Computed values

When Sn3Al2Cs2O10 (C2/m) is calculated with r2SCAN, the net moment is 0.00 μB per atom.
We ran r2SCAN on TiPtAl (P63/mmc) and found that its volume is 15.3 Å³ per atom.
We ran r2SCAN on CuLu2O4 (Cmce) and found that its energy of formation is -2.94 eV per atom.
We ran r2SCAN on PtMgScLi (F-43m) and found that its energy of formation is -0.72 eV per atom.
We ran r²SCAN+rVV10 on AcLaF6 (Pmma) and found that its energy of formation is -4.57 eV per atom.
We ran r²SCAN+rVV10 on ZrTl4O4 (C2/m) and found that its volume is 19.2 Å³ per atom.
We ran HSE06 on Sr2BN2Br (R-3m) and found that its net moment is 0.00 μB per atom.
We ran an optimally tuned hybrid on β-AlCaF5 and found that its computed band gap is 13.45 eV.